{"compound": "Cu2 Mg1 Zn4", "space_group": "#139", "system": "neutral copper monovacancy (V(Cu)), 28-atom supercell", "method": "HSEsol", "density of states within about 0.4 eV of the Fermi level [states/eV per atom]": 0.260}
{"compound": "titanium sesquisulfide", "space_group": "#148", "system": "substitutional phosphorus on the sulfur site (P(S)), 1 of 18 replaced", "method": "DFT-HSE06", "density of states within about 0.4 eV of the Fermi level [states/eV per atom]": 0.362}
{"compound": "C1 Ga1 Ti2", "space_group": "#166", "method": "BEEF-vdW", "density of states within about 0.4 eV of the Fermi level [states/eV per atom]": 0.418}
{"compound": "Pd9Au2Zn", "space_group": "P4/mmm", "method": "r²SCAN+D3(BJ)+SOC", "density of states within about 0.4 eV of the Fermi level [states/eV per atom]": 0.990}